Calculated properties

formula & symmetry & method & mean In-site bond distance (CN = 2) [Å] \\
\hline
In2P3 & C2/m & GGA-PBEsol & 2.730 \\